Calculated properties

formula & system & functional & remark & energy of reaction for ligand uptake [eV] \\
\hline
fluorinated rutile SnO2(110), with 9.3 F per nm² & reaction Sn* + PMe3(g) → Sn(PMe3)* at a top Sn atom (originally bonded to 5 O and 1 F), 1.29 nm² cell & HSE06-D3(BJ)//r2SCAN+rVV10 & not checked against measurements; a state may be metastable; sensitive to the slab's thickness & -0.49 \\